Calculated properties

Crystal; Symmetry; Theory; Density of states within about 0.2 eV of the Fermi energy [states/eV per atom]
MgTaGe; P4/nmm; r2SCAN+SOC; 0.370